First-principles data

* ScGaAl2N4 (space group Pm): r²SCAN ΔH_f -1.38 eV per atom